Computed values

TiMo2S6 (Cm), Bi substitutional on Mo (site 2 of 2), 1 in 6 | HSE06+D3(BJ) | density of states within about 0.4 eV of the Fermi level 0.180 states/eV per atom
SrMg2Sn2 (Cmme), Pb substitutional on Sn (4-fold site), 1 in 12 | PBEsol | lattice constant a 6.694 Å | lattice constant b 6.755 Å | lattice constant c 12.15 Å | mean distance from the doped site to its 4 nearest neighbours 2.932 Å | change in volume per atom 0.528 %